Crystal, Space group, System, Method, Remark, Result
Ga3B2SbN3As3, "P31m, No. 157", -, MACE-MPA-0 (machine-learned potential), -, bulk modulus 71 GPa
VMnCoPd, "Pmmm, No. 47", constrained to the VMnCoNi lattice, PBEsol, doubtful, orbital moment of the most magnetic element 0.013 μB